Sb₂Te₃, PKA on the Sb sublattice, tetradymite, CN = 6 (Te), 140-atom cell, T = 0 K, r2SCAN+rVV10 cell parameters, knock-on direction ≈3° off [101̄0] and 42° off the line to a bonded neighbour, straight path missing the Te atom 2.4 Å ahead by 2.1 Å, E_PKA = 9.95 eV, single trajectory; r2SCAN molecular dynamics; PKA kinetic energy at t = 8.03 fs 9.74 eV; PKA kinetic energy at t = 10.9 fs 9.56 eV; PKA kinetic energy at t = 16.71 fs 9.03 eV; PKA kinetic energy at t = 22.72 fs 8.25 eV; PKA kinetic energy at t = 35.83 fs 6.07 eV; PKA kinetic energy at t = 51.38 fs 4.46 eV